Simulation summary

Al3As4In3P2 (Cm), biaxially strained by +1.6% in the (010) plane
functional: HSE06@PBE
calculated smallest direct gap: 1.341 eV

HfO6Pb2Ti (Pmm2), uniaxial strain ∥ [010]: +1.5%
functional: GGA-PBE
strain energy per atom: 1.613 meV atom⁻¹
uniaxial stress (+ tensile, − compressive): 2.571 GPa

Fe3N4 (Fd-3m)
functional: LDA+U
net magnetic moment μ: 0.71 μB per atom

CaHfLiNbO6 (F-43m)
functional: GGA-PBEsol
electron effective mass m*: 0.49 m_0